Q: What does r2SCAN give for NaSrAs in P-62m?
A: The calculated band gap is 1.46 eV.

Q: What does a fit to the RPA's screening (on r2SCAN's bands) give for HgCd4Te5 in R3m?
A: The inverse range of the screening is 1.12 Å⁻¹.

Task: estimate the PBEsol result for the (301) surface of Ni3B in Pnma (no spin).
Answer: surface energy 2.85 J/m²

Task: estimate the r2SCAN+rVV10 result for Pd2Cu2H in P4/mmm.
Answer: magnetic moment 0.00 μB per atom

Q: What does r2SCAN give for CeFe2Si2(105) in I4/mmm?
A: The work function is 3.38 eV.

Task: estimate the r2SCAN+U, scaled to measurement result for MgCl2·2H2O in C2/m.
Answer: energy of Mn²⁺'s emission from r2SCAN+U 2.00 eV

Q: What does r2SCAN+rVV10 give for T2-MgAl2C2(0001) in P-3m1?
A: The semilocal electron affinity is 1.77 eV and the semilocal ionisation energy is 3.87 eV.

Task: estimate the HSE06 result for CaSbO3 in P21/c.
Answer: calculated least direct gap 3.15 eV, density 5.25 g/cm³ and energy above competing phases 153 meV/atom

Task: estimate the r2SCAN result for KHo(CO3)2 in C2/c.
Answer: density 4.19 g/cm³ and energy above competing phases -49 meV/atom

Task: estimate the r2SCAN result for the (100) surface of Ti2SnO6 in P42/mnm.
Answer: surface energy 1.03 J/m²

Task: estimate the HSE06 result for ScGeO3 in P-31m.
Answer: calculated least direct gap 5.16 eV

Q: What does the study of a defect (r2SCAN, against HSE06's band edges) give for the Be interstitial (Be(i)) in GeSi7O16 in P3_121?
A: The defect's formation energy in mid-gap, under the growth that favours it is 2.49 eV and the interstitial's formation energy in mid-gap, from its element is -0.79 eV.

Q: What does HSE06 give for Ca16N8IF7 in P-1?
A: The volume is 16.8 Å³ per atom.

Q: What does an estimate of Ce³⁺'s light (r2SCAN+U ΔSCF and a learned potential's force constants) give for CsSrH3 in Pm-3m?
A: The estimated Stokes shift of Ce³⁺ is 0.27 eV and the estimated width of each of Ce³⁺'s two emission bands at 300 K is 308 meV.

Q: What does r2SCAN+rVV10 give for Ba2ZnSi2O7(110) in C2/c (remark: about 2.9 eV less on a face of like energy)?
A: The semilocal electron affinity is 2.03 eV and the semilocal ionisation energy is 6.78 eV.

Q: What does r2SCAN give for ZrTiCu in I4mm?
A: The shear modulus is 53 GPa and the Young's modulus is 139 GPa.

Q: What does r2SCAN+rVV10 give for SrBi2 in P2_1/m?
A: The volume is 33.8 Å³ per atom.

Task: estimate the r2SCAN result for Hf2CuGe4(010) in Cmcm.
Answer: work function 4.29 eV

Q: What does the study of doping limits (r2SCAN+rVV10, against HSE06's band edges) give for Pb4SBr6 in Cm?
A: The p-type doping limit above the valence-band top is 1.54 eV and the n-type doping limit below the conduction-band bottom is 0.83 eV.

Task: estimate the HSE06 result for KYSiS4 in P2_1.
Answer: calculated least direct gap 3.92 eV and calculated band gap with spin-orbit coupling 3.87 eV

Task: estimate the r2SCAN result for Ba2CrSbO6 in P6_3/mmc.
Answer: bulk modulus 140 GPa

Q: What does Slack's formula on r2SCAN+rVV10's elastic constants give for LiCdInSe3 in P2_1?
A: The lattice thermal conductivity at 300 K by Slack's formula is 0.5 W/(m K).

Q: What does PBEsol give for PtGe2(101) in Pnnm?
A: The work function is 4.71 eV.

Task: estimate the G0W0@r2SCAN result for SrCaGe in Pnma.
Answer: calculated band gap by G0W0 1.00 eV